First-principles data

crystal  symmetry  case  method  remark  result
amorphous In-Ga-Zn-O (In:Ga:Zn = 2:1:1)  -  O atom (bonded to 4 In; 3.39 Å from the defect) at interstitial H (charge -1; as H on metal; nearest metals In at 1.8 Å, In at 2.1 Å, In at 2.8 Å, Ga at 3.1 Å and In at 3.2 Å)  DFT-r2SCAN  such values missed their lab check; a learned potential made the glass; usually not the lowest form at this charge  quadrupole coupling C_Q of ¹⁷O -2.54 MHz; field-gradient asymmetry η 0.43
vertical stack of monolayer PtSe2 (top) and polar monolayer CuGaP2Se6 (bottom)  -  √3×√3 supercell stacked on 1×1 with a 30° rotation, lattice mismatch taken up by the polar layer, whose dipole points towards the PtSe2 on its side with Cu  r2SCAN+rVV10  not checked against measurements  valence band maximum relative to the vacuum above (at Γ in the supercell's folded zone) -5.887 eV; share of the valence band maximum on layer 1 from the bottom 86 %; share of the valence band maximum on layer 2 from the bottom 14 %; conduction band minimum relative to the vacuum above (at Γ in the supercell's folded zone) -4.548 eV; share of the conduction band minimum on layer 1 from the bottom 88 %; share of the conduction band minimum on layer 2 from the bottom 12 %
monoclinic O2Zr  -  Mg–Cl complex (MgZr–ClO), charge +3, on the O site with 3 Zr at 2.05 to 2.16 Å, atom: Mg with 5 O at 1.94 to 2.18 Å and 1 Cl at 2.44 Å, part of the defect  DFT-r2SCAN  -  Bader charge of Mg (ground state) 1.68 e
amorphous indium zinc oxide with an atomic In:Zn ratio of 5:1  -  O atom (neighbours Zn at 1.91 Å (which has 4 O), Zn at 1.94 Å (5 O), In at 2.07 Å (5 O), In at 2.34 Å (6 O)), pristine, quenched model 5, 1 eV broadening, energies calibrated against the measured ZnO peak  r2SCAN with half a core hole  not checked against measurements; a learned potential made the glass  peak cross-section of the O K-edge absorption (1st of 4 peaks) 0.95 Mb; peak cross-section of the O K-edge absorption (2nd of 4 peaks) 0.90 Mb; peak cross-section of the O K-edge absorption (3rd of 4 peaks) 0.78 Mb; peak cross-section of the O K-edge absorption (4th of 4 peaks) 0.48 Mb
adsorbate-free Cu (111) facet  -  Zr atom (bonded to 3 N and 5 C) of intact adsorbed ZrCp(NMe2)3, surface coverage 0.67 nm⁻²  PBEsol ΔSCF on r2SCAN+rVV10 geometries  its lab check passed, but had no case like this; its calibration, in a metal, may not carry over; less sure for a transition metal in a compound  core-level Zr 3d5/2 binding energy (from the Fermi level, calibrated to one measured line) 180.60 eV
Al2SiO5/GaN(0001) interface  -  O atom (bonded to 1 Si at 1.66 Å and 1 Al at 1.70 Å with an angle of 148°; 3.3 Å from the defect's centre; 1.2 Å into the amorphous Al2SiO5 from the interface at the N face (000-1) of GaN) at an N dangling bond (backed by three Ga) with O in place of the N (charge 0; 1.2 Å into the GaN from the interface at the N face (000-1) of GaN) in a stack  PBEsol ΔSCF on HSE06 geometries  atoms' shifts narrowly missed their lab check; one small model of the interface  core-level O 1s binding-energy shift (relative to the same atom without the defect) -0.08 eV; initial-state part of the O 1s shift (relative to the same atom without the defect) -0.12 eV; final-state (screening) part of the O 1s shift (relative to the same atom without the defect) 0.04 eV
CH3OH(a) → CH3O(a) + H(a) on the Mo(321) surface with a preadsorbed fluorine density of 10.8 atoms/nm²  -  cell cross-section 1.11 nm^2  RPBE//rev-vdW-DF2  not checked against measurements  reaction energy (each species adsorbed separately) -0.47 eV
β-Ga2O3  -  In–Ca complex (InGa–CaGa), charge +1, spin 1, on the Ga site with 6 O at a mean 2.00 Å and the Ga site with 6 O at a mean 2.00 Å, about C1 symmetry, nucleus: Ga with 4 O at 1.80 to 1.91 Å, 1.91 Å from the atom with the most spin  DFT-HSE06  the isotropic part lacks core polarization  isotropic ⁶⁹Ga hyperfine coupling a -37.8 MHz; axial ⁶⁹Ga hyperfine coupling b (A∥ = a + 2b) 0.94 MHz
4H-CSi  P6_3mc, No. 186  N–Cl complex (NC–ClC), most stable geometry for each charge state  DFT-HSE06  not checked against measurements  transition level above the valence band top at a hydrostatic volume change of -1.5% (+2/+1) 2.259 eV; transition level above the valence band top at a hydrostatic volume change of +1.5% (+2/+1) 2.222 eV; transition level above the valence band top at -2% biaxial strain in the (001) plane (+2/+1) 2.201 eV; transition level above the valence band top at +2% biaxial strain in the (001) plane (+2/+1) 2.077 eV; transition level above the valence band top at -1% strain under uniaxial stress along [100] in the most favourable orientation (+2/+1) 2.192 eV; transition level above the valence band top at +1% strain under uniaxial stress along [100] in the most favourable orientation (+2/+1) 2.205 eV
alpha-quartz GeO2  P3121  Y on Ge's site, charge +2, spin 3/2, about C1 symmetry, nucleus: Ge with 4 O at 1.74 to 1.79 Å, 1.79 Å from the atom with the most spin  r2SCAN on HSE06 geometries  a lower, rearranged state exists; a state with opposed spins is lower; the ground state is unsure  net spin on the atom (in its Voronoi cell) -0.011 electrons
MoP  P-6m2, No. 187  Ir interstitial defect (Ir_i)  DFT-r2SCAN  not checked against measurements  solution energy (against bulk Ir) 5.53 eV
gaseous ZnMe(NHtBu)  -  name: (tert-butylamido)(methyl)zinc  binary-encounter-Bethe (BEB) theory on G0W0 levels//ωB97X-D3(BJ)  not checked against measurements  electron energy at the peak of the ionization cross section 78 eV
cubic O3Y2  -  Ca substitutional on Y (CaY), charge 0, spin 1/2, on the Y site with 6 O at a mean 2.28 Å, about C1 symmetry, nucleus: Y with 6 O at 2.17 to 2.53 Å, 2.53 Å from the atom with the most spin  r2SCAN on HSE06 geometries  a lower, rearranged state exists  net spin on the atom (in its Voronoi cell) -0.004 electrons
aqueous [MoO(C3H2O4)(OH)(H2O)2] complex  -  distorted octahedral, doublet, ligand bound by 2 carboxyl O; ligand, in any protonation state: malonate  ωB97M-V/SMD//B3LYP-D4 with no outer waters  -  intrinsic atomic orbital charge on Mo 1.81 e; intrinsic atomic orbital charge on the malonate ligand -1.21 e; intrinsic atomic orbital charge on the hydroxide ligand -0.43 e; intrinsic atomic orbital charge on the oxo ligand -0.50 e; mean intrinsic atomic orbital charge per water ligand 0.17 e; intrinsic atomic orbital charge on the most positive H 0.453 e
β-N4Si3  -  H–vacancy complex (H_i–V_Si), total spin moment of 0 μB in the -1 charge state and 1 μB in the -2 charge state, with a metastable structure in the -2 charge state  HISS  a lower electronic state was found; one charge is never the lowest (negative U); the carrier moves to other atoms on the way, and a lower barrier may exist; one vibration describes it poorly; such barriers missed their lab check, and real ones can be far lower  classical capture barrier from the configuration-coordinate curves (electron capture at charge -1) 0.01 eV; Marcus capture barrier (electron capture at charge -1) 0.01 eV
monoclinic HfO2(-111) hydroxylated to 2.3 bridged and 2.3 terminal OH groups/nm²  -  F atom (bonded to Ti; accepting an H bond from O; one of 2 alike) of intact adsorbed TiF4, surface coverage 0.76 nm⁻²  r2SCAN+rVV10  -  bond length F-Ti 1.82 Å; hydrogen-bond length from H to its acceptor (accepted from O) 1.74 Å; height above the adsorbate-free surface's top heavy atom 1.4 Å
phosphorus interstitial in the subsurface region of NbSi2(10-12) (Si-terminated)  -  1.0 × 10¹⁴ P atoms/cm², most stable position down to a depth of 2.15 Å  rev-vdW-DF2  a host atom moved far off its site; metastable, as a structure with a displaced host atom lies over 1 eV lower  largest displacement of a host atom 1.48 Å; strain energy of the host lattice 3.92 eV
α-Al2O3  -  O–Si complex (O_i–Si_Al), charge 0, spin 1/2, about C1 symmetry, nucleus: Si with 6 O at 1.70 to 1.95 Å, part of the defect, 3.72 Å from the atom with the most spin  PBEsol on HSE06 geometries  this charge is never the stable one; the isotropic part lacks core polarization  isotropic ²⁹Si hyperfine coupling a -20.9 MHz; axial ²⁹Si hyperfine coupling b (A∥ = a + 2b) -1.44 MHz
silicon adatom on silicon-precovered ruthenium (0001) (11.8 × 10¹⁴ preadsorbed atoms/cm²)  -  cell cross-section 1.02 nm^2  rev-vdW-DF2  the layer has a lower arrangement that the search missed  shortest bond from adsorbate Si to surface Si 2.35 Å; shortest bond from adsorbate Si to surface Ru 2.86 Å
monolayer MoS2, with one top S in 16 missing  -  etch step CF3I(g) → I and CF3, at the surface (CF3I breaking its C-I bond), 1.40 nm² cell  rev-vdW-DF2//r2SCAN+rVV10  not checked against measurements  adsorption energy before reaction (negative if bound) -0.36 eV; reaction energy (from the separated reactants to the product) -0.22 eV
amorphous In-Ga-Zn-O (In:Ga:Zn = 10:1:1)  -  O atom (bonded to 3 In and 1 Zn; 3.29 Å from the defect) at an O vacancy holding one H (charge -1; as H on metal; the missing O was bonded to 4 In; nearest metals In at 2.0 Å, In at 2.5 Å, In at 2.5 Å, Ga at 2.7 Å and In at 3.2 Å)  HSE06 on r2SCAN geometries  such values missed their lab check; a learned potential made the glass; it may ionize in a larger cell; metals trap two of the electrons, and in HSE06 such forms are almost never as stable as charge +1; includes a lasting rearrangement of the glass; the sign means little, as η is near 1  quadrupole coupling C_Q of ¹⁷O -2.27 MHz
P on Si's site with added H near the interface of pseudomorphic Si0.5Ge0.5 on Si(001)  -  depth in Si = 3.4 Å, relative to interface 1  DFT-r2SCAN  one site in one model; one charge is only metastable; the passivant doesn't stay bonded at the defect; its depth differs with its charge; the same calculation in HSE06 missed its lab check  transition level above valence band of Si0.5Ge0.5 (+2/0) -0.36 eV; transition level above valence band of Si0.5Ge0.5 (+1/0) -0.43 eV
Rh(CH2CHCHCH)* → Rh* + CH2CHCHCH* on the Rh(100) surface  -  -  rev-vdW-DF2  this method puts whole depositions too far uphill  reaction energy (each species adsorbed separately) -0.07 eV
SiH3CH3 adsorbed on Co/Si-terminated CoSi(100) precovered with 1.9 (Cp) per nm²  -  1.56 nm² cell  optB88-vdW//rev-vdW-DF2  the same calculation in rev-vdW-DF2 missed its lab check on clean surfaces; it may split as it lands  adsorption energy (negative if bound) -1.17 eV
AsGa  -  Au interstitial defect (Au_i), most stable geometry for each charge state  DFT-r2SCAN  -  lowest principal value of the elastic dipole (positive if it expands the crystal) (charge +1, Fermi level at the valence band top) 9.1 eV; middle principal value of the elastic dipole (positive if it expands the crystal) (charge +1, Fermi level at the valence band top) 11.2 eV; highest principal value of the elastic dipole (positive if it expands the crystal) (charge +1, Fermi level at the valence band top) 11.2 eV
amorphous gallium zinc oxide with an atomic Ga:Zn ratio of 1:1  -  O atom (bonded to 2 Ga and 2 Zn; to 2 Ga and 1 Zn without the defect; 2.56 Å from the defect) at interstitial H (charge -1; as H on metal; nearest metals Ga at 1.5 Å, Zn at 2.8 Å, Zn at 2.9 Å, Ga at 3.1 Å and Ga at 3.2 Å)  DFT-r2SCAN  such values missed their lab check; a learned potential made the glass; usually not the lowest form at this charge  quadrupole coupling C_Q of ¹⁷O -2.28 MHz; field-gradient asymmetry η 0.39
amorphous gallium zinc oxide with an atomic Ga:Zn ratio of 1:2  -  O atom (bonded to 1 Ga and 2 Zn at 1.80 to 1.96 Å), no defects, quench #3  LAK on r2SCAN geometries  such values missed their lab check; a learned potential made the glass  quadrupole coupling C_Q of ¹⁷O 4.35 MHz
wurtzite GaN  P63mc  F on N's site next to Li on Ga's site, charge 0, atom: N with 3 Ga at 1.88 to 1.90 Å and 1 Li at 1.97 Å, 2.0 Å from the defect  DFT-r2SCAN  -  Bader charge of N (ground state) -1.66 e; change in the Bader charge of N (from the perfect crystal) -0.05 e
vacancy-compensated La-doped Pca2₁ HfO2 (La on 12.5% of cation sites, vacancies on 3.12% of O sites) with the dopants filling adjacent cation planes normal to b in turn  -  zero stress, Hf28La4O62 supercell, homogeneous switching via Pbcm with O atoms crossing the cation planes  DFT (LDA)  the same calculation in r2SCAN+rVV10 missed its lab check; includes an atom's hop to another site; real films switch at far lower fields  intrinsic coercive field from the path's steepest slope (forward) 23.9 MV/cm; intrinsic coercive field from the path's steepest slope (backward) 16.0 MV/cm
Be-doped polar orthorhombic HfO2 (Pca2₁) with Be on 3.12% of cation sites and charge-compensating vacancies on 1.56% of O sites  -  film orientation (001), biaxial strain -2%, one Hf31BeO63 SQS, switching path: uniform, via tetragonal  r2SCAN+rVV10  not checked against measurements; the tetragonal structure is distorted  switching barrier 60.5 meV per formula unit; energy of the reversed state relative to the start, with the dopants left in place 5.7 meV per formula unit; spontaneous polarization (half the charge switched along c) 55.7 μC/cm²
amorphous gallium zinc oxide with an atomic Ga:Zn ratio of 5:1  -  O atom (bonded to 3 Ga; 3.56 Å from the defect) at an O vacancy (charge 0; the missing O was bonded to 3 Ga; nearest metals Ga at 1.3 Å, Ga at 1.4 Å, Ga at 3.0 Å, Ga at 3.2 Å and Ga at 3.5 Å)  LAK on r2SCAN geometries  such values missed their lab check; a learned potential made the glass; includes a lasting rearrangement of the glass  quadrupole coupling C_Q of ¹⁷O 4.62 MHz
reactant complex of the gas-phase oxidative addition Ru(CH3)Cp(CO) + CH3OH → RuH(CH3O)(CH3)Cp(CO)  -  spin singlet  PW6B95-D3(BJ)//ωB97X-D3(BJ)  not checked against measurements  enthalpy at 298 K relative to the separated reactants -69.4 kJ/mol